Calculations on Cd4Te3Se (space group P-43m) with PET-OMat-S+D3(BJ) (machine-learned potential) yield a G_VRH of 11.97 GPa, an isotropic Young's modulus in the Voigt–Reuss–Hill (VRH) scheme of 32.83 GPa, an elastic stiffness c11 of 51.75 GPa, an elastic stiffness c12 of 38.25 GPa, an elastic stiffness c44 of 17.55 GPa and a polycrystalline Poisson's ratio ν (Hill average) of 0.372.

Calculations on Sb7As (space group R3m, rhombohedral) with MACE-MPA-0 (machine-learned potential) yield a G_VRH of 14.03 GPa, an isotropic Young's modulus in the Voigt–Reuss–Hill (VRH) scheme of 37.27 GPa, an elastic stiffness c11 of 70.33 GPa, an elastic stiffness c12 of 24.95 GPa, an elastic stiffness c13 of 26.92 GPa and an elastic stiffness c33 of 39.45 GPa.

Calculations on wurtzite InSb (space group P63mc, hexagonal) with DFT-PBE yield a G_VRH of 19.29 GPa, an isotropic Young's modulus in the Voigt–Reuss–Hill (VRH) scheme of 49.47 GPa, an elastic stiffness c11 of 65.59 GPa, an elastic stiffness c12 of 26.93 GPa, an elastic stiffness c13 of 19.59 GPa and an elastic stiffness c33 of 76.86 GPa. As measured, InSb (F-43m) has a shear modulus of 23 GPa (isotropic average). As measured, InSb (zincblende, F-43m) has a Young's modulus of 61.9 GPa (isotropic polycrystal average).

With PET-MAD-S 1.6+D3(BJ) (machine-learned potential), we obtain for InGaAlN3 (space group P3m1, trigonal) a G_VRH of 87.43 GPa, an isotropic Young's modulus in the Voigt–Reuss–Hill (VRH) scheme of 225.8 GPa, an elastic stiffness c11 of 319.0 GPa, an elastic stiffness c12 of 113.5 GPa, an elastic stiffness c13 of 92.63 GPa and an elastic stiffness c33 of 391.7 GPa.

With PET-OMat-S (machine-learned potential), we obtain for Hf3TiNb2N6 (space group P-3m1, trigonal) a G_VRH of 128.9 GPa, an isotropic Young's modulus in the Voigt–Reuss–Hill (VRH) scheme of 332.8 GPa, an elastic stiffness c11 of 429.7 GPa, an elastic stiffness c12 of 172.4 GPa, an elastic stiffness c13 of 202.4 GPa and an elastic stiffness c33 of 374.5 GPa.

Calculations on Sc2AlN3 (space group P-3m1, trigonal) with DFT-PBEsol yield a G_VRH of 157.5 GPa, an isotropic Young's modulus in the Voigt–Reuss–Hill (VRH) scheme of 383.1 GPa, an elastic stiffness c11 of 451.3 GPa, an elastic stiffness c12 of 125.0 GPa and an elastic stiffness c13 of 97.28 GPa.

Calculations on CdZnTiSe4 (space group I-4, tetragonal) with PET-OMAD-S (machine-learned potential) yield a G_VRH of 12.73 GPa, an isotropic Young's modulus in the Voigt–Reuss–Hill (VRH) scheme of 33.50 GPa, an elastic stiffness c11 of 47.04 GPa, an elastic stiffness c12 of 30.17 GPa, an elastic stiffness c13 of 21.22 GPa and an elastic stiffness c33 of 38.16 GPa.

With PET-OMAD-S (machine-learned potential), we obtain for Cd6ZnSeTe6 (space group Cm, monoclinic) a G_VRH of 14.90 GPa, an isotropic Young's modulus in the Voigt–Reuss–Hill (VRH) scheme of 40.03 GPa, a polycrystalline Poisson's ratio ν (Hill average) of 0.343, a longitudinal wave velocity of the polycrystalline aggregate of 3.277 km/s, a S-wave velocity of the polycrystalline material of 1.603 km/s and a Debye temperature ΘD from the average sound velocity of 168.1 K.